Task: estimate the PBEsol result for Mn12La [No. 139] (remark: doubtful).
Answer: elastic stiffness c13 136.1 GPa, elastic stiffness c33 253.2 GPa, elastic stiffness c44 82.83 GPa, maximum local spin moment 1.260 μ_B and VRH Poisson's ratio 0.312

Task: estimate the r²SCAN result for CdNa2GeO4 [No. 82].
Answer: elastic stiffness c13 65.95 GPa, elastic stiffness c33 71.02 GPa, elastic stiffness c44 40.41 GPa, VRH Poisson's ratio 0.362, polycrystalline P-wave velocity 4.843 km s⁻¹ and aggregate shear-wave velocity VS 2.249 km s⁻¹

Q: What does PBEsol give for Na3Sr3Sb2Bi [No. 189]?
A: The elastic stiffness c13 is 18.31 GPa, the elastic stiffness c33 is 64.88 GPa, the elastic stiffness c44 is 25.43 GPa, the VRH Poisson's ratio is 0.204, the polycrystalline P-wave velocity is 3.616 km s⁻¹ and the aggregate shear-wave velocity VS is 2.205 km s⁻¹.

Q: What does r²SCAN give for AuPdV [No. 107]?
A: The elastic stiffness c13 is 148.0 GPa, the elastic stiffness c33 is 246.2 GPa, the elastic stiffness c44 is 79.08 GPa, the VRH Poisson's ratio is 0.344, the polycrystalline P-wave velocity is 4.564 km s⁻¹ and the aggregate shear-wave velocity VS is 2.227 km s⁻¹.

Q: What does PBEsol give for ScYRb2S4 [No. 164]?
A: The elastic stiffness c13 is 26.88 GPa, the elastic stiffness c33 is 92.16 GPa, the elastic stiffness c44 is 28.89 GPa, the VRH Poisson's ratio is 0.247, the polycrystalline P-wave velocity is 4.940 km s⁻¹ and the aggregate shear-wave velocity VS is 2.864 km s⁻¹.

Q: What does PBEsol give for CoCdOS [No. 129]?
A: The elastic stiffness c13 is 52.69 GPa, the elastic stiffness c33 is 76.91 GPa, the elastic stiffness c44 is 0.64 GPa, the maximum local spin moment is 0.687 μ_B and the VRH Poisson's ratio is 0.414.

Task: estimate the PBEsol result for InZnAuBa [No. 160].
Answer: elastic stiffness c13 28.16 GPa, elastic stiffness c33 62.72 GPa, elastic stiffness c44 12.98 GPa, VRH Poisson's ratio 0.328, polycrystalline P-wave velocity 3.037 km s⁻¹ and aggregate shear-wave velocity VS 1.536 km s⁻¹

Task: estimate the PBEsol result for La2PTe [No. 160].
Answer: elastic stiffness c13 50.61 GPa, elastic stiffness c33 124.0 GPa, elastic stiffness c44 49.02 GPa, VRH Poisson's ratio 0.279, polycrystalline P-wave velocity 4.327 km s⁻¹ and aggregate shear-wave velocity VS 2.394 km s⁻¹

Task: estimate the PBEsol result for AlAu4Ti3 [No. 139].
Answer: elastic stiffness c13 144.3 GPa, elastic stiffness c33 179.5 GPa, elastic stiffness c44 73.65 GPa, maximum local spin moment 0.694 μ_B, VRH Poisson's ratio 0.380 and polycrystalline P-wave velocity 4.148 km s⁻¹

Q: What does PBEsol give for Rh4MnSr2Sb3 [No. 115] (remark: not the ground state)?
A: The elastic stiffness c13 is 98.44 GPa, the elastic stiffness c33 is 160.9 GPa, the elastic stiffness c44 is 44.72 GPa, the maximum local spin moment is 3.788 μ_B and the VRH Poisson's ratio is 0.350.

Q: What does r²SCAN give for Cu4Pt5Co [No. 123]?
A: The elastic stiffness c13 is 180.5 GPa, the elastic stiffness c33 is 245.9 GPa, the elastic stiffness c44 is 100.1 GPa, the maximum local spin moment is 2.233 μ_B, the VRH Poisson's ratio is 0.344 and the polycrystalline P-wave velocity is 4.442 km s⁻¹.

Q: What does PBEsol give for In4ScN5 [No. 87]?
A: The elastic stiffness c13 is 129.4 GPa, the elastic stiffness c33 is 282.8 GPa, the elastic stiffness c44 is 125.0 GPa, the VRH Poisson's ratio is 0.263, the polycrystalline P-wave velocity is 6.461 km s⁻¹ and the aggregate shear-wave velocity VS is 3.662 km s⁻¹.

Q: What does PBEsol give for AcLi2BS4 [No. 121]?
A: The elastic stiffness c13 is 47.26 GPa, the elastic stiffness c33 is 95.02 GPa, the elastic stiffness c44 is 33.19 GPa, the VRH Poisson's ratio is 0.279, the polycrystalline P-wave velocity is 5.158 km s⁻¹ and the aggregate shear-wave velocity VS is 2.855 km s⁻¹.

Task: estimate the PBEsol result for SnFe3Ge [No. 166].
Answer: elastic stiffness c13 59.42 GPa, elastic stiffness c33 226.7 GPa, elastic stiffness c44 64.37 GPa, maximum local spin moment 1.971 μ_B, VRH Poisson's ratio 0.268 and polycrystalline P-wave velocity 5.244 km s⁻¹

Q: What does PBEsol give for Ga2PdRu [No. 123]?
A: The elastic stiffness c13 is 141.2 GPa, the elastic stiffness c33 is 283.1 GPa, the elastic stiffness c44 is 66.29 GPa, the VRH Poisson's ratio is 0.337, the polycrystalline P-wave velocity is 5.228 km s⁻¹ and the aggregate shear-wave velocity VS is 2.592 km s⁻¹.

Q: What does rVV10 give for CaPS3 [R-3]?
A: The elastic stiffness c13 is 10.13 GPa, the elastic stiffness c33 is 29.93 GPa, the elastic stiffness c44 is 8.92 GPa and the VRH Poisson's ratio is 0.263.

Q: What does PBEsol give for Mn5FeCo4 [P4/mmm]?
A: The elastic stiffness c13 is 182.0 GPa, the elastic stiffness c33 is 320.4 GPa, the elastic stiffness c44 is 153.9 GPa, the maximum local spin moment is 2.730 μ_B, the VRH Poisson's ratio is 0.289 and the polycrystalline P-wave velocity is 6.646 km s⁻¹.

Q: What does PBEsol give for Mg2CaS3 [No. 164]?
A: The elastic stiffness c13 is 41.88 GPa, the elastic stiffness c33 is 133.7 GPa, the elastic stiffness c44 is 49.87 GPa, the VRH Poisson's ratio is 0.231, the polycrystalline P-wave velocity is 7.064 km s⁻¹ and the aggregate shear-wave velocity VS is 4.177 km s⁻¹.

Q: What does r²SCAN give for AgGdSi [No. 189]?
A: The elastic stiffness c13 is 64.57 GPa, the elastic stiffness c33 is 161.1 GPa, the elastic stiffness c44 is 68.66 GPa, the maximum local spin moment is 7.090 μ_B, the VRH Poisson's ratio is 0.249 and the polycrystalline P-wave velocity is 4.538 km s⁻¹.

Task: estimate the PBEsol result for GaLuB2O6 [No. 148].
Answer: elastic stiffness c13 112.8 GPa, elastic stiffness c33 216.9 GPa, elastic stiffness c44 77.21 GPa and VRH Poisson's ratio 0.298

Q: What does PBEsol give for GaPt12Mn3 [No. 123]?
A: The elastic stiffness c13 is 203.9 GPa, the elastic stiffness c33 is 343.2 GPa, the elastic stiffness c44 is 117.1 GPa, the maximum local spin moment is 3.736 μ_B and the VRH Poisson's ratio is 0.331.

Q: What does PBEsol give for InAu2Pd [No. 119]?
A: The elastic stiffness c13 is 145.4 GPa, the elastic stiffness c33 is 175.3 GPa, the elastic stiffness c44 is 39.21 GPa, the VRH Poisson's ratio is 0.417, the polycrystalline P-wave velocity is 3.577 km s⁻¹ and the aggregate shear-wave velocity VS is 1.351 km s⁻¹.

Task: estimate the WC result for Na5HCl4 [I4/mmm].
Answer: elastic stiffness c13 9.72 GPa, elastic stiffness c33 51.56 GPa, elastic stiffness c44 11.81 GPa, VRH Poisson's ratio 0.242, polycrystalline P-wave velocity 4.680 km s⁻¹ and aggregate shear-wave velocity VS 2.731 km s⁻¹

Task: estimate the PBEsol result for SnAg2Au [No. 119].
Answer: elastic stiffness c13 105.4 GPa, elastic stiffness c33 130.4 GPa, elastic stiffness c44 34.95 GPa, VRH Poisson's ratio 0.408, polycrystalline P-wave velocity 3.355 km s⁻¹ and aggregate shear-wave velocity VS 1.320 km s⁻¹